compound  system  method  ΔE_el(triplet → quintet) [eV]
gaseous MnCp(CO)(SMe2)  name: carbonyl(cyclopentadienyl)(dimethyl sulfide)manganese  ωB97M-V//ωB97X-D3(BJ)  0.29